Simulation summary

gallium monoselenide (GaSe), Ga-site Hg in a sheet, 12.5% Hg-doped, at an in-plane biaxial strain of -1% | PBEsol+D3(BJ) (remark: doubtful: the moment doesn't fit the electron count, so bands are partly filled on this k-mesh) | calculated widest gap in the density of states around EF: 1.916 eV | calculated HOMO-LUMO gap: 0.000 eV